Cs2O in P-3m1 was studied in r2SCAN+rVV10, where its mass density equals 4.81 g/cm^3, its formation energy with respect to competing phases equals -147 meV atom⁻¹ and its E_coh per atom equals 2.66 eV atom⁻¹. In experiments on Cs2O (R-3m), the density is 4.65 g/cm³ and the cohesive energy is 2.58 eV per atom (heats of formation).

Within DFT-r2SCAN, KSb(BO₃)₂ in P3̄ is found to have a mass density of 3.30 g/cm^3 and an E_coh per atom of 5.44 eV atom⁻¹.

NaAlSe2 in I4/mcm was studied in DFT-r2SCAN, where its mass density equals 3.73 g/cm^3, its formation energy with respect to competing phases equals 21 meV atom⁻¹ and its E_coh per atom equals 3.64 eV atom⁻¹.

ζ′-Au₅Sn was studied in DFT-r2SCAN, where its mass density equals 16.60 g/cm^3, its formation energy with respect to competing phases equals 35 meV atom⁻¹, its E_coh per atom equals 3.40 eV atom⁻¹ and its density of states at the Fermi level equals 0.28 per eV per atom. In the lab, it shows a density of 17.08 g/cm³ (ζ', hcp).

Within DFT-r2SCAN, the Y-Ir-In compound Y₂Ir₂In in Immm is found to have a mass density of 10.46 g/cm^3, a formation energy with respect to competing phases of -23 meV atom⁻¹ and a density of states at the Fermi level of 0.67 per eV per atom.

Within r2SCAN+rVV10, CsLiHf₂S₅ (cesium lithium hafnium sulfide) in C2/m is found to have a mass density of 4.93 g/cm^3, a formation energy with respect to competing phases of 7 meV atom⁻¹ and an E_coh per atom of 5.25 eV atom⁻¹.

ZrGeTe₄ in Cmc2₁ was studied in r2SCAN+D4, where its mass density equals 6.14 g/cm^3 and its formation energy with respect to competing phases equals -34 meV atom⁻¹.

Within r2SCAN+rVV10, CdAsS₃ in C2/m is found to have a mass density of 4.09 g/cm^3, a formation energy with respect to competing phases of 63 meV atom⁻¹ and an E_coh per atom of 3.05 eV atom⁻¹.

Sc₃GaN₄ (scandium gallium nitride) in Pm3̄m was studied in r2SCAN+rVV10, where its mass density equals 4.95 g/cm^3, its formation energy with respect to competing phases equals 178 meV atom⁻¹ and its E_coh per atom equals 6.05 eV atom⁻¹.

Within DFT-r2SCAN, MgAl₂P₂ (magnesium aluminum phosphide) in P6₃/mmc is found to have a mass density of 2.39 g/cm^3, a formation energy with respect to competing phases of 106 meV atom⁻¹ and an E_coh per atom of 3.70 eV atom⁻¹.

MgMoO4 in Cmcm was studied in DFT (LDA), where its mass density equals 4.07 g/cm^3.

Li₂B₄O₇ in I4₁cd was studied in DFT-r2SCAN, where its mass density equals 2.41 g/cm^3, its formation energy with respect to competing phases equals 1 meV atom⁻¹ and its E_coh per atom equals 6.27 eV atom⁻¹. In the lab, it shows a density of 2.45 g/cm³ (single crystal).